Relaxed structures from a DFT study of S on N's site at the threading mixed (a+c) dislocation in AlN (P63mc)

They can include metastable forms and reference structures, such as a clean host or a free molecule. Learned potentials proposed many of the starting structures, and made any amorphous part.

The defect in the dipole's cell (Al336N335S, charge +1), relaxed in r2SCAN:
672
Lattice="18.421 -18.8895 1.8583 18.7425 18.8895 -2.6399 0 0 9.9566" pbc="T T T"
N 22.886 11.657 -1.557
N 16.705 11.746 -1.479
Al 27.479 7.236 -1.414
N 19.825 11.7 -1.436
N 15.294 14.51 -1.376
Al 25.929 9.855 -1.277
N 18.457 14.422 -1.259
N 21.546 14.377 -1.292
Al 24.429 7.211 -1.085
Al 13.511 9.947 -1.146
Al 26.064 4.582 -1.046
Al 15.118 7.205 -0.997
Al 22.869 9.874 -1.008
Al 24.453 12.52 -1.029
N 20.377 17.097 -0.986
N 17.291 17.155 -0.98
Al 18.261 7.216 -0.886
Al 21.365 7.204 -0.914
Al 16.658 9.924 -0.945
Al 19.784 9.897 -0.898
Al 15.141 12.661 -0.94
Al 27.891 2.036 -0.767
Al 16.839 4.516 -0.795
Al 19.96 4.52 -0.768
Al 23.036 4.523 -0.842
Al 18.297 12.602 -0.804
Al 21.399 12.569 -0.833
Al 34.479 0.975 -0.652
Al 31.401 1.249 -0.677
Al 24.85 1.856 -0.669
Al 18.686 1.822 -0.573
Al 21.773 1.824 -0.597
Al 16.945 15.334 -0.614
Al 20.058 15.281 -0.587
Al 29.575 -0.482 -0.516
Al 23.597 -0.869 -0.371
Al 26.669 -0.79 -0.376
N 31.867 4.673 -0.309
Al 18.891 18.003 -0.284
Al 25.477 -3.538 -0.093
Al 9.438 0.447 -0.071
Al 33.405 3.699 -0.099
N 30.392 -4.279 -0.009
N 7.096 4.41 -0.012
Al 28.66 -3.447 0.129
Al 6.549 0.765 0.052
Al 3.489 0.853 0.058
Al 27.215 -6.229 0.202
Al 13.172 -3.678 0.234
N 28.978 4.642 0.323
N 8.843 7.103 0.311
Al 5.438 3.518 0.39
N 10.375 4.27 0.484
N 27.434 7.251 0.465
N 10.422 9.924 0.469
Al 30.37 -6.12 0.557
N 8.71 -4.669 0.624
Al 8.626 3.424 0.603
N 25.891 9.881 0.607
Al 11.755 -6.37 0.704
Al 30.544 3.866 0.722
Al 7.213 6.199 0.708
N 11.971 7.118 0.66
N 7.165 -7.277 0.782
N 26.051 4.56 0.833
N 24.41 7.212 0.801
N 13.529 9.95 0.771
N 32.626 -1.583 0.896
Al 29.01 6.4 0.882
N 15.13 7.194 0.916
N 22.846 9.889 0.883
N 24.405 12.559 0.857
Al 10.243 -9.021 0.971
Al 10.262 -3.875 0.989
N 13.683 4.41 0.969
Al 10.375 6.122 1.049
N 18.27 7.209 1.017
N 21.364 7.201 0.981
Al 27.462 9.006 1.034
N 16.666 9.927 0.962
N 19.777 9.906 1.001
N 15.158 12.676 0.969
Al 32.225 -3.407 1.092
N 27.941 1.957 1.116
N 16.859 4.495 1.113
N 19.977 4.505 1.132
N 23.045 4.508 1.051
N 18.284 12.622 1.098
N 21.367 12.596 1.063
Al 8.735 -6.417 1.194
N 5.812 -4.578 1.157
N 31.422 1.39 1.218
N 24.876 1.825 1.23
Al 11.953 8.975 1.204
N 34.49 1.031 1.253
N 12.503 1.608 1.333
N 15.611 1.761 1.319
N 18.708 1.8 1.329
N 21.796 1.802 1.304
Al 25.977 6.347 1.305
N 20.009 15.317 1.313
N 16.906 15.358 1.291
N 29.552 -0.524 1.354
Al 27.618 3.747 1.389
Al 13.564 6.257 1.423
Al 24.402 8.985 1.365
Al 13.526 11.787 1.365
N 7.79 -1.973 1.493
N 20.532 -0.907 1.542
N 23.615 -0.897 1.529
N 26.676 -0.832 1.518
Al 12.172 3.435 1.548
Al 22.926 6.307 1.542
Al 15.083 9.024 1.462
Al 21.329 8.99 1.549
Al 22.903 11.651 1.532
N 4.717 -1.84 1.597
N 11.321 -1.332 1.634
N 14.355 -0.996 1.639
N 17.445 -0.919 1.575
Al 34.252 -0.804 1.595
Al 24.615 3.635 1.643
Al 16.718 6.315 1.6
Al 19.84 6.312 1.634
Al 18.222 9.014 1.58
Al 16.693 11.728 1.591
Al 19.824 11.687 1.643
N 18.846 18.046 1.613
N 19.201 -14.353 1.726
N 22.323 -14.4 1.708
Al 7.373 -3.754 1.72
N 22.356 -3.614 1.748
Al 31.313 -0.508 1.747
Al 15.328 3.582 1.722
Al 15.262 14.459 1.686
N 19.249 -3.612 1.765
N 25.493 -3.583 1.815
N 9.412 0.48 1.791
Al 18.455 3.615 1.779
Al 21.552 3.613 1.756
N 33.384 3.783 1.772
Al 18.435 14.391 1.814
Al 21.533 14.352 1.791
Al 18.829 -17.991 1.939
N 16.149 -14.275 1.883
N 20.933 -11.721 1.931
N 24.086 -11.737 1.937
N 20.944 -6.311 1.887
N 24.081 -6.306 1.927
N 16.173 -3.631 1.871
N 6.557 0.809 1.941
Al 23.38 0.923 1.946
Al 26.48 1.003 1.885
Al 29.578 1.39 1.915
N 17.832 -11.648 1.974
N 19.406 -8.973 2.026
N 22.584 -8.999 2.002
N 17.836 -6.298 1.968
Al 4.382 -3.651 1.971
N 28.677 -3.465 2.026
Al 14.131 0.835 2.015
N 3.506 0.89 1.956
Al 17.203 0.9 1.997
Al 20.289 0.91 1.982
Al 33.033 2 2.025
N 16.326 -8.976 2.132
N 25.718 -9.02 2.067
N 27.231 -6.251 2.111
N 13.149 -3.758 2.101
Al 17.273 17.114 2.095
Al 20.353 17.064 2.09
Al 20.728 -15.316 2.216
N 14.763 -11.609 2.246
N 14.772 -6.338 2.188
Al 19.024 -1.794 2.218
Al 22.112 -1.79 2.196
Al 25.206 -1.75 2.21
Al 28.299 -1.62 2.21
Al 11.172 0.52 2.179
Al 17.651 -15.275 2.295
Al 15.949 -1.817 2.29
Al 9.487 -1.498 2.334
Al 6.338 -1.028 2.274
Al 3.232 -0.935 2.327
N 5.454 3.561 2.296
N 13.256 -8.971 2.447
Al 20.823 -4.489 2.39
Al 23.953 -4.476 2.418
Al 12.9 -1.967 2.397
Al 19.342 -12.609 2.476
Al 22.507 -12.646 2.452
Al 20.988 -9.901 2.524
Al 22.52 -7.165 2.528
N 30.415 -6.127 2.479
Al 17.738 -4.489 2.465
N 8.634 3.431 2.492
N 30.41 3.706 2.493
Al 16.304 -12.545 2.643
Al 17.861 -9.892 2.638
Al 24.153 -9.942 2.583
Al 19.401 -7.154 2.557
Al 25.669 -7.182 2.615
N 11.708 -6.341 2.583
Al 27.131 -4.399 2.565
Al 8.19 1.585 2.649
N 7.231 6.222 2.618
N 11.721 -11.599 2.662
Al 16.333 -7.195 2.698
Al 14.714 -4.546 2.657
Al 5.108 1.726 2.654
Al 2.021 1.787 2.656
Al 27.272 -9.945 2.763
N 10.138 -3.659 2.761
Al 31.952 4.604 2.803
N 28.953 6.362 2.762
N 8.868 8.936 2.82
Al 14.82 -9.857 2.882
N 10.198 -8.996 2.851
Al 28.815 -7.111 2.874
N 27.418 8.981 2.917
Al 13.285 -12.489 3.034
Al 13.285 -7.206 3.009
N 32.17 -3.429 2.971
N 10.425 6.125 2.971
N 8.682 -6.364 3.073
Al 11.696 -4.551 3.097
Al 30.436 -4.291 3.078
Al 7.106 4.367 3.051
N 11.982 8.963 3.12
N 25.925 6.313 3.191
Al 11.775 -9.856 3.261
N 27.52 3.672 3.254
N 13.589 6.243 3.334
N 24.366 8.968 3.253
N 13.548 11.795 3.282
Al 10.254 -7.249 3.444
N 12.148 3.448 3.439
Al 29.085 4.619 3.441
N 22.886 6.281 3.436
Al 8.821 7.087 3.371
N 15.098 9.021 3.373
N 21.309 8.983 3.445
N 22.887 11.657 3.422
N 34.218 -0.767 3.486
N 24.551 3.592 3.534
N 16.713 6.3 3.505
N 19.815 6.294 3.534
N 18.219 9.013 3.483
Al 10.398 9.919 3.53
N 16.705 11.746 3.5
N 19.825 11.699 3.542
N 7.275 -3.668 3.586
N 31.293 -0.523 3.617
N 15.305 3.56 3.629
Al 10.431 4.297 3.572
Al 27.48 7.236 3.564
N 15.293 14.509 3.603
Al 8.827 -4.628 3.741
N 18.421 3.587 3.683
N 21.504 3.579 3.654
Al 11.958 7.128 3.72
Al 25.93 9.855 3.701
N 18.457 14.421 3.719
N 21.547 14.376 3.686
N 18.846 -17.952 3.84
N 23.33 0.881 3.847
N 26.431 0.954 3.787
N 29.535 1.331 3.804
Al 13.508 9.947 3.832
Al 7.211 -7.26 3.88
N 4.316 -3.604 3.862
N 14.104 0.799 3.91
N 17.167 0.864 3.896
N 20.245 0.873 3.882
N 33.023 2.05 3.905
Al 26.064 4.582 3.932
Al 24.429 7.21 3.893
Al 24.453 12.519 3.949
Al 32.626 -1.653 3.967
Al 13.663 4.453 4.03
Al 15.117 7.205 3.981
Al 16.657 9.923 4.034
Al 22.869 9.873 3.97
Al 15.14 12.661 4.038
N 20.378 17.094 3.992
N 17.291 17.153 3.998
N 20.745 -15.276 4.117
N 18.984 -1.833 4.117
N 22.074 -1.83 4.096
N 25.172 -1.795 4.111
N 28.258 -1.683 4.106
N 11.153 0.552 4.054
Al 23.036 4.522 4.137
Al 18.261 7.216 4.092
Al 21.365 7.204 4.064
Al 19.784 9.897 4.08
Al 21.399 12.569 4.146
N 17.66 -15.234 4.189
N 15.91 -1.86 4.185
N 9.428 -1.387 4.236
N 6.279 -0.972 4.176
N 3.179 -0.887 4.227
Al 27.891 2.035 4.211
Al 16.839 4.516 4.183
Al 19.96 4.52 4.211
Al 18.296 12.601 4.174
N 22.506 -12.613 4.337
Al 5.825 -4.602 4.254
N 20.795 -4.521 4.291
N 23.933 -4.507 4.324
N 12.883 -2.023 4.275
Al 34.479 0.975 4.325
Al 31.4 1.249 4.301
Al 24.849 1.855 4.31
N 19.353 -12.577 4.354
N 19.381 -7.177 4.434
N 22.509 -7.188 4.414
N 17.701 -4.524 4.357
Al 12.504 1.674 4.403
Al 15.594 1.793 4.394
Al 18.686 1.821 4.405
Al 21.773 1.822 4.382
Al 16.945 15.332 4.365
Al 20.058 15.279 4.391
N 16.297 -12.515 4.53
N 17.856 -9.879 4.514
N 20.982 -9.893 4.452
N 24.147 -9.932 4.473
N 25.668 -7.201 4.528
N 14.658 -4.584 4.541
N 27.125 -4.438 4.481
Al 29.574 -0.482 4.463
N 8.137 1.652 4.54
Al 17.359 -17.05 4.568
N 16.302 -7.212 4.587
Al 7.738 -2.05 4.592
Al 20.512 -0.884 4.619
Al 23.596 -0.872 4.608
Al 26.667 -0.794 4.603
N 1.978 1.833 4.554
N 5.066 1.777 4.552
Al 4.688 -1.877 4.674
Al 11.292 -1.213 4.73
Al 14.341 -0.951 4.715
Al 17.428 -0.89 4.653
N 31.868 4.674 4.669
Al 18.891 17.999 4.694
Al 19.235 -14.395 4.815
Al 22.349 -14.442 4.794
N 14.792 -9.861 4.767
N 28.84 -7.131 4.792
Al 19.236 -3.587 4.845
Al 22.337 -3.588 4.822
N 13.246 -12.503 4.912
Al 20.946 -11.748 4.906
N 13.236 -7.234 4.892
Al 25.471 -3.55 4.886
Al 9.439 0.447 4.907
Al 33.406 3.7 4.879
Al 16.204 -14.317 4.976
Al 24.092 -11.756 5.017
Al 19.398 -8.961 4.992
Al 22.596 -8.987 4.964
Al 20.939 -6.284 4.978
Al 24.071 -6.283 5.008
N 11.617 -4.632 4.966
N 30.391 -4.279 4.969
Al 16.17 -3.599 4.955
Al 6.551 0.763 5.029
Al 3.49 0.852 5.034
N 7.097 4.412 4.966
Al 17.857 -11.666 5.071
N 11.734 -9.879 5.142
Al 25.704 -9.018 5.138
Al 17.836 -6.277 5.058
Al 28.658 -3.449 5.107
Al 16.35 -8.973 5.227
Al 27.207 -6.234 5.179
Al 13.174 -3.68 5.212
Al 14.812 -11.633 5.339
N 10.2 -7.28 5.323
Al 14.791 -6.316 5.281
N 28.978 4.643 5.301
N 8.841 7.103 5.289
Al 5.44 3.515 5.363
N 27.435 7.251 5.443
N 10.42 9.925 5.445
Al 13.297 -8.983 5.54
Al 30.367 -6.121 5.535
N 10.376 4.271 5.462
N 8.711 -4.671 5.601
Al 8.627 3.425 5.581
N 11.971 7.119 5.638
N 25.892 9.882 5.585
Al 11.759 -6.371 5.682
Al 30.545 3.868 5.699
Al 7.209 6.201 5.687
N 13.528 9.95 5.749
Al 11.778 -11.626 5.761
N 7.165 -7.278 5.76
N 26.051 4.561 5.812
N 24.411 7.212 5.779
N 24.405 12.56 5.836
Al 10.246 -9.021 5.948
N 32.625 -1.584 5.874
N 13.683 4.411 5.947
Al 29.011 6.4 5.86
N 15.13 7.194 5.894
N 16.666 9.927 5.94
N 22.846 9.889 5.862
N 15.157 12.676 5.947
Al 10.263 -3.877 5.966
N 23.046 4.508 6.029
Al 10.374 6.122 6.026
N 18.27 7.209 5.996
N 21.364 7.201 5.959
Al 27.463 9.007 6.012
N 19.777 9.906 5.979
N 21.367 12.597 6.042
N 5.813 -4.579 6.134
Al 32.225 -3.408 6.07
N 27.941 1.958 6.094
N 16.859 4.495 6.091
N 19.977 4.506 6.111
N 18.284 12.622 6.077
Al 8.736 -6.418 6.172
N 34.488 1.028 6.231
N 31.422 1.389 6.196
N 24.876 1.825 6.209
Al 11.952 8.975 6.181
N 29.552 -0.523 6.333
N 12.503 1.608 6.311
N 15.611 1.761 6.297
N 18.708 1.8 6.307
N 21.796 1.802 6.282
Al 25.977 6.348 6.283
Al 24.402 8.986 6.343
Al 13.525 11.787 6.343
N 20.009 15.318 6.291
N 16.905 15.358 6.269
Al 27.618 3.747 6.367
Al 13.564 6.258 6.401
Al 15.083 9.024 6.44
N 17.319 -17.005 6.464
N 7.792 -1.977 6.471
N 20.532 -0.907 6.52
N 23.615 -0.898 6.507
N 26.676 -0.831 6.496
Al 12.172 3.435 6.526
Al 22.926 6.307 6.52
Al 21.329 8.99 6.527
Al 22.903 11.652 6.511
N 4.719 -1.843 6.574
N 11.322 -1.333 6.612
N 14.355 -0.995 6.617
N 17.445 -0.919 6.554
Al 34.251 -0.807 6.573
Al 24.615 3.635 6.621
Al 16.718 6.315 6.578
Al 19.84 6.312 6.613
Al 18.222 9.014 6.558
Al 16.693 11.728 6.569
Al 19.824 11.687 6.622
N 18.846 18.046 6.592
N 19.202 -14.356 6.709
N 22.325 -14.406 6.696
Al 7.374 -3.756 6.697
N 19.251 -3.613 6.745
N 22.353 -3.616 6.727
Al 31.312 -0.508 6.725
Al 15.328 3.582 6.701
Al 21.552 3.613 6.734
N 33.381 3.782 6.75
Al 15.261 14.459 6.665
N 20.933 -11.734 6.797
N 16.173 -3.631 6.848
N 25.493 -3.582 6.793
N 9.413 0.478 6.769
Al 18.455 3.615 6.758
Al 18.435 14.391 6.793
Al 21.533 14.353 6.77
Al 18.829 -17.992 6.916
N 16.15 -14.273 6.861
N 24.079 -11.734 6.928
N 19.402 -8.973 6.885
N 22.59 -8.997 6.862
N 20.946 -6.317 6.88
N 24.082 -6.308 6.911
Al 4.383 -3.653 6.949
N 6.562 0.8 6.917
N 3.509 0.883 6.933
Al 23.38 0.923 6.924
Al 26.48 1.003 6.862
Al 29.579 1.392 6.893
N 17.84 -11.646 6.966
N 25.712 -9.019 7.048
N 17.837 -6.3 6.951
N 28.677 -3.465 7.005
Al 14.131 0.835 6.993
Al 17.203 0.9 6.975
Al 20.289 0.91 6.96
Al 33.032 1.999 7.003
Al 20.99 -9.906 7.104
N 16.335 -8.977 7.115
N 27.231 -6.251 7.089
N 13.15 -3.758 7.079
Al 17.273 17.115 7.073
Al 20.353 17.065 7.069
Al 20.729 -15.319 7.191
N 14.766 -11.61 7.223
N 14.773 -6.338 7.165
Al 19.025 -1.795 7.196
Al 22.112 -1.791 7.173
Al 25.207 -1.75 7.187
Al 28.298 -1.62 7.188
Al 11.172 0.519 7.157
Al 17.651 -15.276 7.268
Al 15.949 -1.818 7.266
Al 9.488 -1.5 7.312
Al 6.34 -1.035 7.252
Al 3.234 -0.94 7.305
N 5.472 3.539 7.269
Al 19.37 -12.604 7.423
Al 22.48 -12.641 7.398
N 13.259 -8.971 7.422
Al 17.739 -4.491 7.438
Al 20.823 -4.493 7.372
Al 23.952 -4.477 7.391
Al 12.901 -1.967 7.374
Al 24.128 -9.924 7.534
Al 19.398 -7.187 7.501
Al 22.527 -7.197 7.476
N 30.414 -6.127 7.458
Al 27.131 -4.4 7.542
N 8.64 3.429 7.47
N 30.408 3.704 7.47
Al 16.309 -12.543 7.621
N 11.723 -11.598 7.64
Al 17.891 -9.874 7.594
Al 25.669 -7.183 7.591
N 11.709 -6.341 7.561
Al 14.715 -4.546 7.634
Al 8.192 1.583 7.626
Al 5.115 1.711 7.63
Al 2.023 1.775 7.634
N 7.233 6.22 7.596
Al 27.269 -9.945 7.734
Al 16.334 -7.196 7.674
N 10.138 -3.658 7.738
N 28.952 6.361 7.74
N 10.199 -8.996 7.829
Al 31.949 4.601 7.782
N 8.89 8.932 7.794
Al 14.823 -9.858 7.852
Al 28.815 -7.112 7.851
N 32.17 -3.429 7.949
N 10.428 6.123 7.949
N 27.416 8.981 7.896
Al 13.287 -12.489 8.012
Al 13.286 -7.206 7.986
Al 7.111 4.362 8.029
N 8.682 -6.363 8.051
Al 11.697 -4.551 8.075
Al 30.436 -4.291 8.056
N 11.989 8.962 8.098
Al 11.778 -9.856 8.238
N 27.52 3.672 8.232
N 25.924 6.313 8.169
N 24.365 8.968 8.232
N 13.59 6.242 8.312
Al 8.826 7.085 8.349
N 13.549 11.795 8.261
Al 10.254 -7.249 8.422
N 12.149 3.448 8.417
Al 29.085 4.619 8.419
N 22.886 6.281 8.415
N 15.1 9.021 8.351
N 21.309 8.983 8.423
N 34.218 -0.767 8.465
N 24.551 3.592 8.512
Al 10.432 4.295 8.55
N 16.713 6.3 8.483
N 19.815 6.294 8.512
N 18.22 9.013 8.461
Al 10.41 9.918 8.51
N 7.275 -3.667 8.564
N 31.294 -0.523 8.595
N 15.305 3.561 8.607
N 21.504 3.58 8.632
Al 8.827 -4.627 8.719
N 18.421 3.588 8.661
Al 11.96 7.127 8.699
N 18.845 -17.956 8.818
N 4.316 -3.603 8.841
N 23.331 0.882 8.825
N 26.432 0.956 8.764
N 29.536 1.331 8.783
Al 7.212 -7.259 8.858
Al 32.626 -1.653 8.945
N 14.104 0.8 8.888
N 17.167 0.865 8.874
N 20.246 0.875 8.86
N 33.023 2.049 8.882
N 11.153 0.553 9.033
Al 13.663 4.452 9.009
N 20.746 -15.289 9.096
N 18.985 -1.829 9.095
N 22.074 -1.827 9.074
N 25.174 -1.788 9.088
N 28.258 -1.682 9.084
N 17.648 -15.247 9.162
Al 5.825 -4.601 9.232
N 15.909 -1.855 9.162
N 9.428 -1.388 9.214
N 6.278 -0.971 9.155
N 3.178 -0.886 9.205
N 22.508 -12.654 9.309
N 19.349 -12.614 9.329
N 17.694 -4.507 9.331
N 20.796 -4.52 9.271
N 23.94 -4.487 9.298
N 12.882 -2.021 9.253
S 20.99 -9.894 9.36
N 19.353 -7.158 9.41
N 22.542 -7.171 9.392
Al 12.504 1.674 9.382
Al 15.594 1.794 9.372
Al 17.355 -17.059 9.546
N 16.295 -12.516 9.507
N 17.825 -9.866 9.5
N 24.183 -9.917 9.456
N 25.676 -7.196 9.509
N 14.656 -4.581 9.519
N 27.127 -4.435 9.459
N 8.136 1.651 9.518
N 1.978 1.835 9.533
N 5.064 1.779 9.53
N 16.294 -7.207 9.568
Al 7.737 -2.049 9.571
Al 17.428 -0.889 9.631
Al 20.512 -0.881 9.597
N 14.769 -9.867 9.74
Al 4.687 -1.876 9.653
Al 11.291 -1.212 9.708
Al 14.339 -0.948 9.693
Al 22.37 -14.486 9.759
Al 19.218 -14.431 9.786
N 28.844 -7.132 9.771
Al 19.236 -3.582 9.822
Al 22.337 -3.583 9.8
N 13.243 -12.506 9.891
N 13.232 -7.234 9.871
Al 20.94 -6.285 9.945
N 11.615 -4.631 9.944
Al 16.164 -3.591 9.934
Al 16.2 -14.319 9.954
Al 20.942 -11.998 10.038
Al 24.093 -11.758 9.987
Al 17.856 -11.668 10.042
Al 17.815 -6.244 10.031
Al 24.093 -6.245 9.978
N 11.727 -9.88 10.12
Al 25.749 -9.017 10.115
Al 22.806 -8.867 10.109
Al 19.205 -8.844 10.14
Al 16.305 -8.971 10.202
Al 14.808 -11.636 10.317
N 10.198 -7.28 10.301
Al 14.783 -6.311 10.261
Al 13.285 -8.983 10.521
Al 11.776 -11.627 10.74
N 17.32 -17.004 11.443
